First-principles data

Ca2TaIr4Ga3 in P-4m2 was studied in DFT-r2SCAN, where its ε2^inter(0.5 eV) equals 35, its ε2^inter(0.75 eV) equals 31, its ε2^inter(1 eV) equals 27, its ε2^inter(1.25 eV) equals 30, its ε2^inter(1.5 eV) equals 27 and its ε2^inter(2 eV) equals 20.
HfZrRh6 in P4/mmm was studied in DFT-r2SCAN, where its ε2^inter(0.5 eV) equals 22, its ε2^inter(0.75 eV) equals 38, its ε2^inter(1 eV) equals 58, its ε2^inter(1.25 eV) equals 48, its ε2^inter(1.5 eV) equals 37 and its ε2^inter(2 eV) equals 18.